First-principles data

r2SCAN on HSE06 geometries predicts that the Mg–Zr complex (Mg$_{\mathrm{Hf}}$–Zr$_{\mathrm{Hf}}$) in monoclinic HfO$_{2}$ (P2$_{1}$/c) (charge -1, spin 1/2, about C1 symmetry, nucleus: O with 3 Hf at 2.03 to 2.16 Å, 2.82 Å from the atom with the most spin) (remark: this charge is never the stable one) has a ¹⁷O C$_{Q}$ of -1.10 MHz and an atomic spin population (Voronoi partitioning) of 0.049 electrons.